Calculated properties

polar orthorhombic (Pca21) Hf0.5Zr0.5O2 with W on 12.5% of the cation sites and compensating vacancies on 6.25% of the cation sites, stress-free, one quasi-random Zr14Hf12W4O64 cell; r²SCAN+rVV10 (remark: not checked against measurements; the polar phase is strongly distorted); average high-frequency dielectric constant ε$_∞$: 4.91
Sc,F-codoped monoclinic ZrO$_2$ (P21/c) with Sc on 12.5% of cation sites and F on 6.25% of anion sites, no applied stress, one SQS realization with cell contents Zr$_{28}$Sc$_4$O$_{60}$F$_4$; r²SCAN+rVV10 (remark: not checked against measurements); average high-frequency dielectric constant ε$_∞$: 4.70
polar orthorhombic (Pca21) HfO2 with Lu on 12.5% of the cation sites and Ta on 12.5% of the cation sites, stress-free, one quasi-random Hf24Lu4Ta4O64 cell; DFT-HSE06 (remark: not checked against measurements); average high-frequency dielectric constant ε$_∞$: 4.46
tetragonal (P42/nmc) Hf0.25Zr0.75O2 with uncompensated vacancies on 3.12% of the O sites, stress-free, one quasi-random Zr24Hf8O62 cell; DFT-PBEsol (remark: not checked against measurements); average high-frequency dielectric constant ε$_∞$: 6.03
Ga- and Ta-codoped o-Hf$_{0.5}$Zr$_{0.5}$O$_2$ (Pca2₁), Ga at 12.5% and Ta at 12.5% of the cation sublattice, no applied stress, one SQS realization with cell contents Hf$_{12}$Zr$_{12}$Ga$_4$Ta$_4$O$_{64}$; DFT-r2SCAN (remark: not checked against measurements; the polar phase is strongly distorted); average high-frequency dielectric constant ε$_∞$: 4.83
charge-compensated Ca-doped tetragonal Hf$_{0.5}$Zr$_{0.5}$O$_2$ (P42/nmc) with Ca on 6.25% of cation sites and vacancies on 3.12% of O sites, no applied stress, one SQS realization with cell contents Hf$_{15}$Zr$_{15}$Ca$_2$O$_{62}$; DFT (LDA) (remark: not checked against measurements; the tetragonal cell is distorted, and is tetragonal only on average); average high-frequency dielectric constant ε$_∞$: 5.22
monoclinic (P21/c) HfO2 with Ga on 9.38% of the cation sites and P on 9.38% of the cation sites, stress-free, one quasi-random Hf26Ga3P3O64 cell; DFT-HSE06 (remark: not checked against measurements); average high-frequency dielectric constant ε$_∞$: 4.04
monoclinic (P21/c) HfO2 with Fe on 6.25% of the cation sites and compensating vacancies on 1.56% of the O sites, stress-free, one quasi-random Hf30Fe2O63 cell; DFT (LDA) (remark: not checked against measurements); average high-frequency dielectric constant ε$_∞$: 5.16
Gd,Ge-codoped polar orthorhombic (Pca2_1) ZrO$_2$ with Gd on 12.5% and Ge on 6.25% of the cation sites and compensating vacancies on 3.12% of the O sites, no applied stress, one SQS realization with cell contents Zr$_{26}$Gd$_4$Ge$_2$O$_{62}$; DFT-PBEsol (remark: not checked against measurements; the polar phase is strongly distorted); average high-frequency dielectric constant ε$_∞$: 5.27
tetragonal (P42/nmc) HfO2 with Al on 12.5% of the cation sites, Si on 6.25% of the cation sites and compensating vacancies on 3.12% of the O sites, stress-free, one quasi-random Hf26Al4Si2O62 cell; DFT (LDA) (remark: not checked against measurements; the tetragonal cell is distorted, and is tetragonal only on average); average high-frequency dielectric constant ε$_∞$: 4.80
charge-compensated Cd-doped tetragonal Hf$_{0.5}$Zr$_{0.5}$O$_2$ (P42/nmc) with Cd on 9.38% of cation sites and vacancies on 4.69% of O sites, no applied stress, one SQS realization with cell contents Zr$_{15}$Hf$_{14}$Cd$_3$O$_{61}$; DFT (LDA) (remark: not checked against measurements; the tetragonal cell is distorted, and is tetragonal only on average; the cell is held, and may deform if free); average high-frequency dielectric constant ε$_∞$: 5.28
Y,Ga-codoped m-ZrO$_2$ (P21/c), 6.25% Y and 6.25% Ga per cation site, compensating V_O on 3.12% of O sites, no applied stress, one SQS realization with cell contents Zr$_{28}$Y$_2$Ga$_2$O$_{62}$; DFT (LDA) (remark: not checked against measurements); average high-frequency dielectric constant ε$_∞$: 5.12
charge-compensated Pb-doped tetragonal Hf$_{0.5}$Zr$_{0.5}$O$_2$ (P42/nmc) with Pb on 6.25% of cation sites and vacancies on 3.12% of O sites, no applied stress, one SQS realization with cell contents Hf$_{15}$Zr$_{15}$Pb$_2$O$_{62}$; DFT (LDA) (remark: not checked against measurements; the tetragonal cell is distorted, and is tetragonal only on average); average high-frequency dielectric constant ε$_∞$: 5.43
tetragonal (P42/nmc) ZrO$_2$ co-doped with Al on 6.25% and Sc on 6.25% of the cation sites, with compensating vacancies on 3.12% of the O sites, no applied stress, one SQS realization with cell contents Zr$_{28}$Al$_2$Sc$_2$O$_{62}$; DFT (LDA) (remark: not checked against measurements; the tetragonal cell is distorted, and is tetragonal only on average); average high-frequency dielectric constant ε$_∞$: 5.34
ZrO$_2$ with the monoclinic P21/c structure and dual cation substitution by Ga (3.12%) and Ta (3.12%), no applied stress, one SQS realization with cell contents Zr$_{30}$GaTaO$_{64}$; r²SCAN+rVV10 (remark: not checked against measurements); average high-frequency dielectric constant ε$_∞$: 4.90
Al/F co-substituted tetragonal ZrO$_2$ of space group P42/nmc, with Al on 6.25% of cation sites and F on 3.12% of anion sites, no applied stress, one SQS realization with cell contents Zr$_{30}$Al$_2$O$_{62}$F$_2$; DFT (LDA) (remark: not checked against measurements); average high-frequency dielectric constant ε$_∞$: 5.37